Within GGA-PBEsol, MgZn4S3Se2 (R3m, rhombohedral) (under uniaxial strain of +1.2% in the [1-100] direction) is found to have a lowest optical phonon at the zone centre (negative if imaginary) of 38.10 cm⁻¹, a mean electronic relative permittivity of 6.117 and a long-wavelength refractive index (mean over directions) of 2.473.
Within HISS, La2ZnAl3 (R-3m, rhombohedral) (fixed Sc2ZnAl3 cell) is found to have a lowest optical phonon at the zone centre (negative if imaginary) of 139.1 cm⁻¹.
Zr6Al2GaC3 (C2/m) (-3% biaxial strain in the (001) plane) was studied in HSE, where its lowest optical phonon at the zone centre (negative if imaginary) equals 102.5 cm⁻¹.
Ta3AuZn2 (P4/mmm, tetragonal) was studied in r²SCAN, where its lowest optical phonon at the zone centre (negative if imaginary) equals 72.32 cm⁻¹.
Within GGA-PBEsol, Li3TaSe4 (P-43m, cubic) is found to have a lowest optical phonon at the zone centre (negative if imaginary) of 49.57 cm⁻¹, a mean electronic relative permittivity of 3.463, a long-wavelength refractive index (mean over directions) of 1.861 and a birefringence (extraordinary less ordinary index) of 0.000.
chalcopyrite MgGeSb2 was studied in PET-OMAD-S (machine-learned potential), where its lowest optical phonon at the zone centre (negative if imaginary) equals 35.18 cm⁻¹.
CaFe3ZnAl (P2/m, monoclinic) was studied in r²SCAN, where its lowest optical phonon at the zone centre (negative if imaginary) equals 129.9 cm⁻¹.
Ca4Pt (Pm-3m, cubic) (fixed Ca4Ni cell) was studied in HISS, where its lowest optical phonon at the zone centre (negative if imaginary) equals 53.01 cm⁻¹.